Calculated properties

cubic CdTe, pair made of In substituting for Cd and a H interstitial (In_Cd–H_i), charge 0, atom: Te with 3 Cd at 2.81 Å and 1 In at 3.57 Å, 2.5 Å from the defect / DFT (r2SCAN) / ground-state q_Bader(Te) -0.59 e / Bader charge difference Δq of Te (defective minus pristine crystal) 0.01 e
CuAu-I ordered InGaAs2 in P-4m2, Te on As's site next to Zn on Ga's site, In and Ga in alternate (001) planes (the real alloy is mostly random), charge 0, atom: Te with 1 Ga at 2.69 Å, 1 Zn at 2.74 Å and 2 In at 2.82 to 2.83 Å, part of the defect / DFT (r2SCAN) / ground-state q_Bader(Te) -0.55 e